First-principles data

monoclinic Mo₂NiRh₆ (space group C2/m)
functional: r²SCAN
formation energy from the elements: -0.16 eV per atom

monoclinic Pb₂ZnO₂I₂ (space group C2/m)
functional: r2SCAN+rVV10
formation energy from the elements: -1.13 eV per atom

orthorhombic Ba₂InGeTe₅ (space group Cmc2₁)
functional: r2SCAN+rVV10
formation energy from the elements: -1.05 eV per atom

orthorhombic Ca₃Cu₂Zn₃ (space group Cmcm)
functional: r²SCAN
formation energy from the elements: -0.22 eV per atom

triclinic Mg₃In₆Sn₂ (space group P1)
functional: r²SCAN
formation energy from the elements: -0.01 eV per atom

monoclinic Ti₄Cr₂Al₃C₃ (space group C2/c)
functional: r²SCAN
formation energy from the elements: -0.57 eV per atom

tetragonal Ca₂RuRhGe₂ (space group P4̄m2)
functional: r²SCAN
formation energy from the elements: -0.73 eV per atom

K5NaF6 (space group C2/m)
functional: r²SCAN
formation energy from the elements: -2.91 eV per atom

hexagonal La₂Ni₃Ge (space group P6̄m2)
functional: r²SCAN
formation energy from the elements: -0.50 eV per atom

tetragonal BiCrTiO₆ (space group P4₂nm)
functional: r2SCAN+U
formation energy from the elements: -2.14 eV per atom

monoclinic RbK₂TlCl₄ (space group P2/m)
functional: r2SCAN+rVV10
formation energy from the elements: -2.01 eV per atom

monoclinic Cs₆AuBr₃F₂ (space group C2/m)
functional: r2SCAN+rVV10
formation energy from the elements: -1.97 eV per atom

tetragonal V₅Ga₄ (space group I4/mmm)
functional: r²SCAN
formation energy from the elements: -0.19 eV per atom

trigonal NaTlHfF₆ (space group P3̄1c)
functional: r²SCAN
formation energy from the elements: -3.38 eV per atom

Ag5MgS4 (space group Immm)
functional: r²SCAN
formation energy from the elements: -0.35 eV per atom

tetragonal BaMg₄GeSi₂ (space group P4/mmm)
functional: r²SCAN
formation energy from the elements: -0.40 eV per atom

orthorhombic Sr₆Ag₃Fe₅O₁₀Se₄ (space group C222)
functional: r²SCAN
formation energy from the elements: -1.88 eV per atom

triclinic LiH₂C₅O₄ (space group P1̄)
functional: r²SCAN
formation energy from the elements: -0.90 eV per atom

orthorhombic Cs₂RbPuO₅ (space group Immm)
functional: r2SCAN+U
formation energy from the elements: -2.21 eV per atom

Ti8Sn2Te (space group C2/m)
functional: r²SCAN
formation energy from the elements: -0.34 eV per atom

cubic Mn₂PtZn (space group F4̄3m)
functional: r²SCAN
formation energy from the elements: -0.44 eV per atom

trigonal SrCd(SO₄)₂ (space group P3̄)
functional: r²SCAN
formation energy from the elements: -1.94 eV per atom

Rb3LiPb4 (space group Cmcm)
functional: r²SCAN
formation energy from the elements: -0.37 eV per atom

beta-CaCu (space group Pnma)
functional: r²SCAN
formation energy from the elements: -0.11 eV per atom